DFT results

- O vacancy–H complex in the interface region of Al₂O₃ on the As-terminated (001) surface of In₀.₅Ga₀.₅As, interface 1 (upper In₀.₅Ga₀.₅As(001), As-terminated, against Al₂O₃) + 1.8 Å into a-Al₂O₃: hybrid DFT (HSE06) (remark: one site in one model; this method missed its lab check) isotropic Al-27 hyperfine coupling of the atom with the most spin (charge state 0) 515.6 MHz
- oxygen vacancy near the interface between amorphous Al₂O₃ and ZnO(112̄0), 3-coordinated site (all Al) in amorphous Al₂O₃, 2.3 Å away from interface 2: hybrid DFT (HSE06) (remark: one site in one model; this method missed its lab check) isotropic Al-27 hyperfine coupling of the atom with the most spin (charge state +1) 540.1 MHz
- O vacancy near the amorphous ZrO₂/amorphous Al₂O₃ interface, 3-coordinated site (all Al) in amorphous Al₂O₃, 4.1 Å away from interface 1: hybrid DFT (HSE06) (remark: one site in one model; this method missed its lab check) isotropic Al-27 hyperfine coupling of the atom with the most spin (charge state +1) 376.5 MHz